CaInP [P3m1]
functional: r2SCAN+rVV10
electron effective mass m_n* (density of states): 1.3 m0
effective conduction band density of states (300 K): 3.8e+19 per cm³
energy separation to the next conduction band: 0.54 eV
effective mass of holes: 0.33 m0
hole density-of-states effective mass: 0.52 m0
effective density of states in the valence band at 300 K: 9.5e+18 per cm³

ZnSi23 [Pm-3n]
functional: DFT-r2SCAN
electron effective mass m_n* (density of states): 2.1 m0
effective conduction band density of states (300 K): 7.6e+19 per cm³
energy separation to the next conduction band: 0.00 eV
effective mass of holes: 0.62 m0
hole density-of-states effective mass: 1.2 m0
effective density of states in the valence band at 300 K: 3.4e+19 per cm³

RbHgF2 [Pm]
functional: DFT-r2SCAN
electron effective mass m_n* (density of states): 0.94 m0
effective conduction band density of states (300 K): 2.3e+19 per cm³
energy separation to the next conduction band: 2.02 eV
effective mass of holes: 2.1 m0
hole density-of-states effective mass: 3.4 m0
effective density of states in the valence band at 300 K: 1.6e+20 per cm³

rhombohedral CaZnAsBr [R-3m]
functional: r2SCAN+rVV10
electron effective mass m_n* (density of states): 0.50 m0
effective conduction band density of states (300 K): 8.9e+18 per cm³
energy separation to the next conduction band: 1.03 eV
effective mass of holes: 0.73 m0
hole density-of-states effective mass: 1.9 m0
effective density of states in the valence band at 300 K: 6.7e+19 per cm³

rhombohedral LaGaTe2 [R-3m]
functional: r2SCAN+rVV10
electron effective mass m_n* (density of states): 1.4 m0
effective conduction band density of states (300 K): 4.1e+19 per cm³
energy separation to the next conduction band: 0.89 eV
effective mass of holes: 0.23 m0
hole density-of-states effective mass: 0.22 m0
effective density of states in the valence band at 300 K: 2.7e+18 per cm³

CsDy2Ag3Te5 [Cmcm]
functional: r2SCAN+rVV10
electron effective mass m_n* (density of states): 0.78 m0
effective conduction band density of states (300 K): 1.7e+19 per cm³
energy separation to the next conduction band: 0.00 eV
effective mass of holes: 0.38 m0
hole density-of-states effective mass: 0.49 m0
effective density of states in the valence band at 300 K: 8.6e+18 per cm³

monoclinic Cs2VPoSe2 [C2/m]
functional: r2SCAN+rVV10
electron effective mass m_n* (density of states): 2.5 m0
effective conduction band density of states (300 K): 1e+20 per cm³
splitting between the lowest CB and the next like-spin CB: 0.06 eV
effective mass of holes: 8.2 m0
hole density-of-states effective mass: 7.9 m0
effective density of states in the valence band at 300 K: 5.5e+20 per cm³

NaEuPO4 [Cmcm]
functional: DFT-r2SCAN
electron effective mass m_n* (density of states): 0.29 m0
effective conduction band density of states (300 K): 3.9e+18 per cm³
splitting between the lowest CB and the next like-spin CB: 0.73 eV
separation between E_c↑ and E_c↓: 0.22 eV
effective mass of holes: 16 m0
hole density-of-states effective mass: 14 m0